Calculated properties

We ran PBEsol on r²SCAN+rVV10 geometries on TiO2 (anatase, 16 f.u.) with Ti partially replaced by 1 Ga and 1 P (most stable configuration found, fully relaxed cell, P1 symmetry, ideal anatase axes with a ≤ b) (remark: not checked against measurements) and found that its mean Born effective charge Z*_aa of P is 3.70 e, its average Z*_bb(P) is 5.00 e, its ⟨Z*_cc⟩ of P is 4.70 e, its mean Born effective charge Z*_aa of O is -3.11 e, its average Z*_bb(O) is -2.90 e and its ⟨Z*_cc⟩ of O is -2.62 e.
When rutile TiO2 with 1 Al for Ti and 1 P for Ti in 16 formula units (lowest arrangement found, stress-free, space group P1, the ideal rutile cell's axes a ≤ b) is calculated with PBEsol on r²SCAN+rVV10 geometries (remark: not checked against measurements; the rutile cell can't hold a distortion that may lower it), the mean Born effective charge Z*_aa of P is 3.90 e, the average Z*_bb(P) is 3.48 e, the ⟨Z*_cc⟩ of P is 5.05 e, the mean Born effective charge Z*_aa of O is -2.72 e, the average Z*_bb(O) is -2.74 e and the ⟨Z*_cc⟩ of O is -3.35 e.